| Formula | Space group | System | Theory | Remark | Result |
|---|---|---|---|---|---|
| amorphous InGaZnO_x (In/Ga/Zn molar ratio 5/1/6) | - | In atom (bonded to 5 O; 3.93 Å from the defect) at an O vacancy (charge +2; the missing O was bonded to 1 In, 1 Ga and 2 Zn; nearest metals Zn at 1.9 Å, Zn at 2.2 Å, Ga at 2.4 Å, In at 2.6 Å and Zn at 3.1 Å) | LAK on r2SCAN geometries | such values missed their lab check, which had only other elements; a learned potential made the glass | nuclear quadrupole interaction constant C_Q(¹¹⁵In) -281 MHz |
| clean GaN(10-10) surface | - | ordered monolayer of the thiol C12H23F3S (R-SH → RS* + H*, R = 12,12,12-trifluorododecyl, H* on a surface anion) | BEEF-vdW on rev-vdW-DF2 geometries | this kind of calculation missed its lab check | packing density with the lowest energy per molecule among 2.43, 3.04 and 4.06 2.43 molecules/nm² |
| ferroelectric orthorhombic HfO2 | - | pair made of N on the O site and a H interstitial defect, charge +1, spin 1/2, on the O site with 3 Hf at a mean 2.10 Å, about C1 symmetry, nucleus: Hf with 6 O at 2.03 to 2.25 Å and 1 N at 2.22 Å, 2.22 Å from the atom with the most spin | PBEsol on HSE06 geometries | this charge is never the stable one; the electron may be partly the host's own | net spin within the atom's Voronoi cell -0.004 electrons |
| amorphous Ga-Zn-O with Ga:Zn = 2:1 | - | O atom (bonded to 3 Ga; 2.65 Å from the defect) at interstitial H (charge -1; as H on metal; nearest metals Ga at 1.6 Å, Ga at 2.0 Å, Ga at 2.5 Å, Ga at 3.1 Å and Zn at 3.4 Å) | HSE06 on r2SCAN geometries | such values missed their lab check; a learned potential made the glass; usually not the lowest form at this charge | ¹⁷O quadrupolar coupling constant C_Q 5.84 MHz |
| TaN | P-6m2 | Be(i) migration | optB86b-vdW on r2SCAN geometries | not checked against measurements | barrier to migration parallel to the (001) plane 4.21 eV; upper bound on the barrier to 3D long-range migration, Em 5.43 eV; dissolution energy of Be at the rate-limiting saddle point (reference: bulk beryllium) 7.28 eV |
| bare Nb(110) surface | - | reaction NH3 → NH2* + H* (dissociative adsorption), cell cross-section 1.23 nm² parallel to the surface | RPBE//r2SCAN+rVV10 | not checked against measurements | E_ads of the unreacted molecule (negative = bound) -0.60 eV; energy change on going from the separated reactants to the product -1.57 eV |
| Cu2Al3 | P-3m1 | antisite disorder, S_LRO = 0.75, versus 1 for the ordered crystal and 0 for random site occupancy | DFT-PBEsol | a cell changed shape, which a film might not allow | mass per unit volume 4.68 g/cm3; volume change relative to the perfect crystal with the same number of lattice sites (uncertainty at least 0.5 percentage points) 1.5 % |
| reaction Si(OSiH3)2F-OSiH3 + HO2⁻ (aq, Si-O cleavage, anion O-O bond kept, SiO2 cluster model) | - | associative pathway, 3 additional explicit waters, etchant concentration 1 mol/L | PBE0-D3(BJ)/SMD//B3LYP-D4 | this method missed its lab check; another of the molecules may react from a side branch more easily | effective activation Gibbs energy at 25 °C (maximum rise above the lowest preceding minimum, reactants included) 58.6 kJ/mol; per-bond log10 TST rate (rate in s⁻¹) for 1 M etchant at T = 25 °C 2.5 |
| H-covered Si(001)-2×1 | - | loss peak (mostly the Si-H stretch of SiH2 bonded to two Si; the higher in wavenumber of 2 such) in the infrared difference spectrum (after less before, reacting groups only, field normal to the surface, 20 cm-1 line width) of the step H* + H* → H2(g) (with both atoms from the first of two neighbouring top atoms that aren't dimerised (SiH-H and SiH-H); each site atom also has an outer H), 2.4 nm² cell | r2SCAN+rVV10 | not checked against measurements; the product may have lower forms | equivalent single-line IR intensity of the bleach (peak-height basis, per cell) 16 km/mol |
| zinc-blende GaP | F-43m | Si on Ga's site next to a vacancy of Ga, charge -1, spin 1/2, about C1 symmetry, nucleus: P with 4 Ga at 2.36 to 2.40 Å, 3.84 Å from the atom with the most spin | PBEsol on HSE06 geometries | - | net spin within the atom's Voronoi cell 0.044 electrons |
| amorphous SiO2 with 1.4 free OH per nm² | - | etch step (*O)Si(OH)3 + H2O(g) → *OH + Si(OH)4(g) (H2O breaking the last Si-O back bond; once the site has reacted with 2 H2O), at the Si that starts bonded to O at 1.61, O at 1.63, O at 1.63 and O at 1.63 Å, whose 1.63 Å bond breaks, 1.45 nm² cell | transition-state theory on HSE06-D3(BJ)//r2SCAN+rVV10 | r2SCAN+rVV10 missed its lab check on barriers; one patch of a glass that a learned potential made; one site of one small amorphous model; the reference surface relaxed to a lower form; the surface is metastable, as it has a lower form | log₁₀ of the barrier-crossing rate (s⁻¹ per free site) from the gas phase at 25 °C and 1 Torr -14.5; log₁₀ of the barrier-crossing rate (s⁻¹ per free site) from the gas phase at 250 °C and 1 Torr -7.7; log₁₀ of the barrier-crossing rate (s⁻¹ per free site) from the gas phase at 600 °C and 1 Torr -3.9; log10 k (k in s⁻¹, reaction from the adsorbed state, 25 °C) -14.3; log10 k (k in s⁻¹, reaction from the adsorbed state, 250 °C) -3.1; log10 k (k in s⁻¹, reaction from the adsorbed state, 600 °C) 2.8 |
| amorphous Ga-Zn oxide (Ga:Zn = 5:1) | - | Zn atom (bonded to 4 O at 1.91 to 2.07 Å), defect-free, quenched sample 3 | DFT (r2SCAN) | such values missed their lab check; a learned potential made the glass | ⁶⁷Zn quadrupolar coupling constant C_Q -13.5 MHz; quadrupolar asymmetry parameter ηQ 0.59 |